DFT results

| Compound | Space group | Functional | Atomic volume [Å³/atom] |
|---|---|---|---|
| CsCaAuHg3 | P21/m | r2SCAN | 31.8 |
| tetragonal MgCdSn2P4 | #82 | r2SCAN | 25.2 |
| rhombohedral Li2Ag5F | #166 | r²SCAN+rVV10 | 14.5 |
| LiCd | Pm-3m | r2SCAN | 17.8 |
| LaGe5 | Immm | r2SCAN | 21.2 |
| monoclinic LiMgAlO3 | #12 | HSE06 | 8.4 |
| trigonal Ag2PtCl6 | #162 | r²SCAN+rVV10 | 21.8 |
| orthorhombic KTa2S4 | #25 | r2SCAN | 22.4 |